Calculations on C15 HfFe2 (space group Fd-3m) with DFT (PBEsol) yield a density of states N(E) averaged over approximately EF ± 0.4 eV of 0.822 states/eV per atom, a spin polarisation near the Fermi level of -9.14 % and a largest local spin magnetic moment μ_spin of 1.871 μ_B.
Calculations on a neutral P-on-Ga antisite (site 4 of 4) in In2Ga4PSb5 (space group Pm) (24-atom cell) with DFT (PBEsol) yield a density of states N(E) averaged over approximately EF ± 0.4 eV of 0.155 states/eV per atom.